DFT-r2SCAN predicts that tetragonal ZrSiS in P4/nmm has a C44 of 91.36 GPa, an isotropic Poisson ratio (VRH) of 0.213, an aggregate compressional wave velocity VP of 7.270 km s⁻¹, a transverse acoustic velocity vT in polycrystalline form of 4.389 km s⁻¹ and a Debye characteristic temperature from elastic data of 560.8 K.
rev-vdW-DF2 predicts that MnFeBr6 in R3 has an E_form of -0.79 eV per atom.